Calculated properties

ferroelectric Pca2_1 Hf0.5Zr0.5O2(001) film sandwiched between Mo(110) electrodes under short-circuit conditions, 8 cation planes thick, ordered alloy, bcc Mo strained to fit the film, abrupt single-domain model, polarization counted from cubic fluorite, with 1 O added for each outermost cation at its top interface, polarized away from the top interface, at the interface that the polarization points toward
functional: r²SCAN+rVV10
remark: not checked against measurements; the film reconstructed here
areal density of contacts from the film's Zr to the electrode's Mo: 13.9 per nm²
shortest length of contacts from the film's Zr to the electrode's Mo: 2.80 Å
mean length of contacts from the film's Zr to the electrode's Mo: 3.19 Å